DFT results

harmonic transition-state theory on r²SCAN+rVV10//rev-vdW-DF2 predicts that the reaction Ir(C2H4)2(Cp)* → Ir(C2H4)(Cp)* + C2H4* on Ir(211) precovered with 5.5 H per nm² (1.82 nm² cell) (remark: the same calculation in rev-vdW-DF2 missed its lab check on clean surfaces' barriers; may be too fast, as any rise to the separated fragments isn't counted) has a log10 of the reactive uptake coefficient at 300 °C, excluding site blocking by the layer of 0.0.

harmonic transition-state theory on r²SCAN+rVV10//rev-vdW-DF2 predicts that the reaction Rh(acac)(cod)* → Rh(cod)* + acac* on Rh(211) precovered with 11.2 B per nm² (1.78 nm² cell, acac: acetylacetonate, cod: 1,5-cyclooctadiene) (remark: the same calculation in rev-vdW-DF2 missed its lab check on clean surfaces' barriers; the slab's lower magnetic state isn't used; may be too fast, as any rise to the separated fragments isn't counted) has a log10 of the reaction probability per gas-surface collision at 300 °C of 0.0.

harmonic transition-state theory on RPBE//rev-vdW-DF2 gives the reaction (CH3)3CNH2* → (CH3)3CNH* + H* on Mo(110) precovered with 10.7 O per nm² (1.12 nm² cell) (remark: the layer has a lower arrangement that the search missed; the barrier may be too high, as the path starts above the reactants' lowest state; the layer rearranges into a higher form than its reference, and a lower one may exist; any barrier to entering the layer is left out; may be too fast, as any rise to the separated fragments isn't counted) a log10 of the reactive uptake coefficient at 300 °C, excluding site blocking by the layer of -16.1.

harmonic transition-state theory on RPBE//rev-vdW-DF2 gives the dissociation of adsorbed CH₃CH(CH₃)OH into CH₃C(CH₃)OH* and H* on Ru(0001) bearing 1.3 hexafluoroacetylacetonate per nm² (1.59 nm² cell, hfac: hexafluoroacetylacetonate) (remark: any barrier to entering the layer is left out; may be too fast, as any rise to the separated fragments isn't counted) a log10 of the reactive uptake coefficient at 300 °C, excluding site blocking by the layer of -12.8.

harmonic transition-state theory on rev-vdW-DF2 predicts that the reaction Si2H6* → 2 SiH3* on Ru/Si-terminated CsCl-type RuSi(110) precovered with 7.2 Cl per nm² (supercell area of 0.97 nm²) (remark: this method missed its lab check on clean surfaces' barriers; the surface itself rearranges; the layer rearranges into a higher form than its reference, and a lower one may exist; any barrier to entering the layer is left out) has a log10 of the reactive uptake coefficient at 300 °C, excluding site blocking by the layer of 0.0.